{"formula": "delafossite CuInO2", "sg": "R-3m", "case": "temperature: 300", "xc": "Boltzmann equation in r²SCAN+U", "mean lattice thermal conductivity in r2SCAN+U at 300 K [W/(m K)]": 30.3, "lattice thermal conductivity in its worst direction at 300 K by the Boltzmann equation in r2SCAN+U [W/(m K)]": 26.44, "ratio of the best direction's lattice thermal conductivity to the worst's at 300 K by the Boltzmann equation in r2SCAN+U": 1.44, "mean width of the phonons, as a share of their frequency, at 300 K by the Boltzmann equation in r2SCAN+U [%]": 1.12, "share of the lattice thermal conductivity that is tunnelling between modes at 300 K by the Boltzmann equation in r2SCAN+U [%]": 0.36}
{"formula": "magnesiochromite (MgCr2O4)", "case": "temperature: 300", "xc": "Boltzmann equation in r²SCAN+U", "remark": "without scattering by spins", "mean lattice thermal conductivity in r2SCAN+U at 300 K [W/(m K)]": 58.2, "lattice thermal conductivity in its worst direction at 300 K by the Boltzmann equation in r2SCAN+U [W/(m K)]": 58.20, "ratio of the best direction's lattice thermal conductivity to the worst's at 300 K by the Boltzmann equation in r2SCAN+U": 1.00}